GGA-PBEsol run on Ge2SSe (space group Cm) finished: smallest interatomic separation = 2.565 Å
GGA-PBE run on Li₂VCoP₂ (space group P4̄m2, tetragonal) finished: average DOS within approximately ±0.4 eV of the Fermi level = 0.637 states/eV per atom, degree of spin polarisation around E_F = 6.15 %, Γ-point frequency of the computational cell's topmost phonon branch = 402.9 cm-1, highest spin moment of any atom = 0.653 μB
r²SCAN run on MgZrTiO₅ (space group Amm2, orthorhombic) finished: E_form = -3.42 eV/atom
rVV10 run on SnPbGe₂Se₃S (space group Cm, monoclinic) finished: ⟨d_NN⟩ for Se = 2.614 Å, ⟨d_NN⟩ for S = 2.516 Å
GGA-PBE run on NiSi, (100) film, about 8 Å thick finished: average DOS within approximately ±0.2 eV of the Fermi level = 0.556 states/eV per atom
DFT-LDA run on NiAs2 (space group Fm-3m), (311) surface, 8.8 Å film finished: average DOS within approximately ±0.2 eV of the Fermi level = 0.508 states/eV per atom
HSE06@PBE run on InAlN₂(010) surface (space group Cm, monoclinic), 6.6 Å film finished: ionization potential (IP) = 6.11 eV
GGA-PBE run on hexagonal V₅Si₃, tungsten replacing vanadium (8-fold site), 1 in 20 finished: substitution energy E_sub = 0.93 eV
DFT-LDA run on Ru₂Rh(001) surface (space group C2/c, monoclinic), 6.4 Å film finished: surface formation energy = 3.00 J m-2
GGA-PBEsol run on GaAl3N4 (space group C222), neutral Ga vacancy, under -2.4% of biaxial strain in the (110) plane ({100} on the underlying cubic axes), 32-atom cell finished: total magnetization of the cell = 3 μB, highest spin moment of any atom = 0.449 μB
r²SCAN run on Ti₄IrNi₃Si₄ (space group Pm, monoclinic), neutral iridium antisite on the nickel site (site 3 of 3), 24-atom cell finished: average DOS within approximately ±0.4 eV of the Fermi level = 0.578 states/eV per atom
GGA-PBE run on Ni3Cd2Sn2 (space group C2/m), In substituting for Sn, 10% In finished: cell parameter a = 12.16 Å, b lattice parameter = 4.245 Å, c = 5.143 Å, doped-site bond distance d_avg, averaged over the 5 nearest neighbours = 2.697 Å, lattice volume change on a per-atom basis = -0.027 %
GGA-PBE run on Mg₃ZnTe₄ (space group P4̄3m, cubic) finished: average electronic part of the relative permittivity = 6.225, polarization-averaged long-wavelength refractive index = 2.495, double refraction (n_e − n_o) = 0.000
DFT-LDA run on Pd₄Te₃SeS₄ (space group P1, triclinic) (remark: doubtful: the gap is so narrow that the bands may be inverted) finished: harmonic average of the effective mass of holes over crystal directions = 0.961 m0
GGA-PBE run on osbornite (TiN), (001) face, 4.2 Å film (remark: doubtful: it includes the strain energy of another functional's geometry) finished: surface formation energy = 1.26 J m-2
r2SCAN+rVV10 run on Ti₂CSi(100) surface (space group Pmn2₁, orthorhombic), 8.9 Å film (remark: doubtful: it includes the strain energy of another functional's geometry) finished: surface formation energy = 2.26 J m-2